Crystal	Space group	Case	Functional	Remark	Result
SrNi12B6	R-3m	Au substituting for Ni (3-fold site), 4.17% Au	r²SCAN+SOC	-	D(E) averaged from about 0.4 eV below to about 0.4 eV above EF 0.477 states/eV per atom
PdAl5	I4/mcm	-	DFT-LDA	-	D(E) averaged from about 0.4 eV below to about 0.4 eV above EF 0.273 states/eV per atom
NiAs-type SnCu	-	vanadium-on-Sn substitution, 1-in-16 replacement	mBEEF	-	D(E) averaged from about 0.4 eV below to about 0.4 eV above EF 0.375 states/eV per atom; spin polarization ratio near the Fermi energy 13.95 %; total spin magnetic moment of the cell 3.285 Bohr magnetons; largest single-site spin moment (m_max) 2.682 Bohr magnetons
orthorhombic TaWSe3Te	Imm2	point defect Vac_{W}×, 24 atoms per supercell	SG4	-	D(E) averaged from about 0.4 eV below to about 0.4 eV above EF 0.513 states/eV per atom
monoclinic W5Si3 (pentatungsten trisilicide)	C2/c	point defect In_{W} (6-fold site), 1-in-20 replacement	r²SCAN+SOC	-	D(E) averaged from about 0.4 eV below to about 0.4 eV above EF 0.549 states/eV per atom
L12 Ni3Sn	Pm-3m	-	HSEsol	-	D(E) averaged from about 0.4 eV below to about 0.4 eV above EF 0.494 states/eV per atom
B2 ruthenium aluminide	Pm-3m	point defect Mg_{Al}, 1-in-16 replacement	AM05	-	D(E) averaged from about 0.4 eV below to about 0.4 eV above EF 0.813 states/eV per atom
rhombohedral Mg3Ag4Al	R-3m	point defect Cd_{Al}, 1-in-4 replacement	HSE06 hybrid DFT	-	D(E) averaged from about 0.4 eV below to about 0.4 eV above EF 0.238 states/eV per atom
orthorhombic Fe3B4	Immm	-	HSE06 hybrid DFT	-	D(E) averaged from about 0.4 eV below to about 0.4 eV above EF 0.197 states/eV per atom; spin polarization ratio near the Fermi energy -42.88 %; largest single-site spin moment (m_max) 3.333 Bohr magnetons
Ba2F5	Ibam	-	DFT (PBEsol)	-	D(E) averaged from about 0.4 eV below to about 0.4 eV above EF 0.979 states/eV per atom
cubic V6IrNi	Pm-3	point defect Cu_{Ir}, 1-in-4 replacement	DFT-LDA	-	D(E) averaged from about 0.4 eV below to about 0.4 eV above EF 1.152 states/eV per atom
ZrTa5Al2C4	P-3m1	W substituting for Ta (site 3 of 3), 1 in 20	HISS	-	D(E) averaged from about 0.4 eV below to about 0.4 eV above EF 0.188 states/eV per atom
tetragonal Sr2CoPdN	P4/mmm	point defect Hf_{Sr}, 1-in-12 replacement	DFT-LDA	-	D(E) averaged from about 0.4 eV below to about 0.4 eV above EF 0.510 states/eV per atom
monoclinic Ba8CuGa2	C2/m	-	DFT (PBEsol)	-	D(E) averaged from about 0.4 eV below to about 0.4 eV above EF 1.007 states/eV per atom
tetragonal Hf2ZrIr9	P4/mmm	point defect Pd_{Ir} (site 3 of 4), dopant: Pd, 11.1%	MS-PBEl	-	D(E) averaged from about 0.4 eV below to about 0.4 eV above EF 0.683 states/eV per atom
cubic Ti3Ga	Pm-3n	point defect Vac_{Ga}×, 32 atoms per supercell	r2SCAN meta-GGA	-	D(E) averaged from about 0.4 eV below to about 0.4 eV above EF 1.267 states/eV per atom
tetragonal Pt6PdAl	P4/mmm	point defect Vac_{Al}×, 32 atoms per supercell	MS-B86bl	-	D(E) averaged from about 0.4 eV below to about 0.4 eV above EF 0.966 states/eV per atom
hexagonal Sc8Se	P-62m	point defect Vac_{Sc}× (12-fold site), 27 atoms per supercell	DFT (PBEsol)	-	D(E) averaged from about 0.4 eV below to about 0.4 eV above EF 1.256 states/eV per atom
orthorhombic Zr2TiCo6P6	Fmmm	-	DFT (PBEsol)	doubtful: it relaxed to a cell whose proportions differ from the given one's by over 8%	D(E) averaged from about 0.4 eV below to about 0.4 eV above EF 0.609 states/eV per atom; spin polarization ratio near the Fermi energy 2.33 %; largest single-site spin moment (m_max) 0.459 Bohr magnetons; energy of mixing ΔE_mix (reference states: ZrCo2P2 and TiCo2P2, both in space group I4/mmm) 4.088 meV/atom
hexagonal Ta2CN	P-6m2	point defect Vac_{N}×, 36 atoms per supercell	DFT (PBEsol)	-	D(E) averaged from about 0.4 eV below to about 0.4 eV above EF 0.488 states/eV per atom
trigonal Y3As2Bi	P-3m1	point defect Vac_{Bi}×, 24 atoms per supercell	OFR2	-	D(E) averaged from about 0.4 eV below to about 0.4 eV above EF 0.309 states/eV per atom
B2 MoW	Pm-3m	-	rSCAN	-	D(E) averaged from about 0.4 eV below to about 0.4 eV above EF 0.490 states/eV per atom
orthorhombic BaNiIrAs2	F222	-	r2SCAN meta-GGA	-	D(E) averaged from about 0.4 eV below to about 0.4 eV above EF 0.720 states/eV per atom
tetragonal HfVGa	I4/mmm	-	r2SCAN meta-GGA	-	D(E) averaged from about 0.4 eV below to about 0.4 eV above EF 0.833 states/eV per atom
tetragonal MnCo3Ga4	P4/mmm	point defect Ni_{Co} (8-fold site), 1-in-12 replacement	DFT (PBEsol)	-	D(E) averaged from about 0.4 eV below to about 0.4 eV above EF 0.545 states/eV per atom; spin polarization ratio near the Fermi energy -6.98 %; total spin magnetic moment of the cell 9.556 Bohr magnetons; largest single-site spin moment (m_max) 2.399 Bohr magnetons
orthorhombic Pt2PdGe	Fmmm	point defect Sn_{Ge}, 1-in-8 replacement	HSE06 hybrid DFT	-	D(E) averaged from about 0.4 eV below to about 0.4 eV above EF 0.206 states/eV per atom
IrNi5	Amm2	neutral Ni vacancy (site 3 of 5), 36-atom cell	r²SCAN+rVV10	-	D(E) averaged from about 0.4 eV below to about 0.4 eV above EF 1.235 states/eV per atom; spin polarization ratio near the Fermi energy -61.92 %; total spin magnetic moment of the cell 26.03 Bohr magnetons; largest single-site spin moment (m_max) 0.916 Bohr magnetons
monoclinic Sc2Ta3C4	C2/m	point defect Vac_{Ta}× (5-fold site), 27 atoms per supercell	HSE06 hybrid DFT	-	D(E) averaged from about 0.4 eV below to about 0.4 eV above EF 0.238 states/eV per atom
SrPdAg4	P-6m2	Pt substituting for Pd, 1 in 6	WC	-	D(E) averaged from about 0.4 eV below to about 0.4 eV above EF 0.288 states/eV per atom
tetragonal Hf7TiC8	P4/mmm	point defect O_{i}×, 32 atoms per supercell	rev-vdW-DF2+U	doubtful: the average over energy may be far from the value at the Fermi level itself, and can even change the other way	D(E) averaged from about 0.4 eV below to about 0.4 eV above EF 0.135 states/eV per atom
trigonal RuCo5	P-3m1	-	r2SCAN meta-GGA	-	D(E) averaged from about 0.4 eV below to about 0.4 eV above EF 0.858 states/eV per atom; spin polarization ratio near the Fermi energy -51.63 %; largest single-site spin moment (m_max) 1.918 Bohr magnetons
L11 PtCu	R-3m	Cd substituting for Pt, 6.25% Cd	DFT (PBEsol)	-	D(E) averaged from about 0.4 eV below to about 0.4 eV above EF 0.504 states/eV per atom